Crystal; Symmetry; Case; Method; Result; expt.
bixbyite Ga2O3; -; -; DFT (r2SCAN); "mass per unit volume 6.26 g/cm3; decomposition energy ΔE_d (compound minus competing phases) 34 meV atom⁻¹; cohesive energy per atom 4.89 eV atom⁻¹"; "Ga2O3 (C2/m): cohesive energy 4.94 eV per atom (heats of formation); Ga2O3 (corundum, R-3c): density 6.44 g/cm³ (calculated from unit cell)"
YNiSi; I41md; -; DFT (r2SCAN); "mass per unit volume 5.39 g/cm3; decomposition energy ΔE_d (compound minus competing phases) -23 meV atom⁻¹; cohesive energy per atom 5.32 eV atom⁻¹; density of states at the Fermi energy 0.62 per eV per atom"; -
ZrTi7O16; C2/m; -; DFT (r2SCAN); "mass per unit volume 4.01 g/cm3; decomposition energy ΔE_d (compound minus competing phases) 17 meV atom⁻¹; cohesive energy per atom 6.86 eV atom⁻¹"; -
Ba2N; R-3m, #166; -; vdW-DF-cx; "mass per unit volume 4.81 g/cm3; decomposition energy ΔE_d (compound minus competing phases) -15 meV atom⁻¹; density of states at the Fermi energy 0.78 per eV per atom"; -
Sc7Hg4B12; P-6m2; -; DFT (r2SCAN); "mass per unit volume 6.93 g/cm3; cohesive energy per atom 5.27 eV atom⁻¹; density of states at the Fermi energy 0.355 per eV per atom"; -
Ba11As4Se5; Cc, #9; -; DFT (r2SCAN); "mass per unit volume 5.04 g/cm3; cohesive energy per atom 4.15 eV atom⁻¹"; -
NaPtGa2; R-3m, #166; -; r²SCAN+rVV10; "mass per unit volume 7.95 g/cm3; decomposition energy ΔE_d (compound minus competing phases) 25 meV atom⁻¹; cohesive energy per atom 3.81 eV atom⁻¹; density of states at the Fermi energy 0.27 per eV per atom"; -
Rb2LuHfO3N; Pnma, #62; -; r²SCAN+rVV10; "mass per unit volume 7.77 g/cm3; decomposition energy ΔE_d (compound minus competing phases) 31 meV atom⁻¹; cohesive energy per atom 5.85 eV atom⁻¹"; -
Zn16PdSn7O32; C2/m, #12; -; r²SCANh; mass per unit volume 6.49 g/cm3; -
MgAl2O4; P4122, #91; -; DFT (r2SCAN); "mass per unit volume 3.64 g/cm3; cohesive energy per atom 6.13 eV atom⁻¹"; "MgAl2O4 (Fd-3m): cohesive energy 6.101 eV per atom; MgAl2O4 (spinel): density 3.6 g/cm³ (polycrystal, true density of electrofused product, pores excluded)"
thoreaulite (SnTa2O6); -; -; r²SCAN+rVV10; "mass per unit volume 8.31 g/cm3; decomposition energy ΔE_d (compound minus competing phases) -31 meV atom⁻¹; cohesive energy per atom 6.93 eV atom⁻¹"; -
TlSrGe4N7; P31c, #159; without spin polarization; DFT (r2SCAN); "mass per unit volume 6.63 g/cm3; cohesive energy per atom 4.22 eV atom⁻¹"; -
NaRhSi2O6; C2/c, #15; -; DFT (r2SCAN); "mass per unit volume 4.30 g/cm3; decomposition energy ΔE_d (compound minus competing phases) 11 meV atom⁻¹; cohesive energy per atom 5.64 eV atom⁻¹"; -
Ba2CaH6; Fm-3m; -; DFT (r2SCAN); "mass per unit volume 3.47 g/cm3; decomposition energy ΔE_d (compound minus competing phases) 192 meV atom⁻¹; cohesive energy per atom 2.70 eV atom⁻¹"; -
Pt2B; P-3m1, #164; -; DFT (r2SCAN); "mass per unit volume 16.85 g/cm3; decomposition energy ΔE_d (compound minus competing phases) 101 meV atom⁻¹; cohesive energy per atom 6.04 eV atom⁻¹; density of states at the Fermi energy 0.30 per eV per atom"; -
Si2(CN2)N2; Aea2; -; r²SCAN+rVV10; "mass per unit volume 2.25 g/cm3; decomposition energy ΔE_d (compound minus competing phases) 101 meV atom⁻¹; cohesive energy per atom 6.02 eV atom⁻¹"; -